LAK run on LiTiRhPb (space group F-43m) finished: strong-absorption onset (α = 10 μm⁻¹) = 1.490 eV, reflectance at 589 nm = 57.88 %, index of refraction at 589 nm = 4.795, k at 589 nm = 3.457, index of refraction at 193 nm = 1.376, k at 193 nm = 2.110